According to rev-vdW-DF2, H$_2$O* on Si-terminated Mo$_5$Si$_3$(110) has a shortest O-Mo distance (adsorbate O, surface Mo) of 2.35 Å and a d(O–H) in the adsorbate of 0.98 Å.

At the ωB97M(2)//PBE0-D3(BJ) level, the gas-phase reaction RuCpEt(CO)2 → RuEt(CO)2 + Cp (remark: not checked against measurements; far from the other functionals) shows an enthalpy of bond dissociation at 298 K of 415.8 kJ mol⁻¹.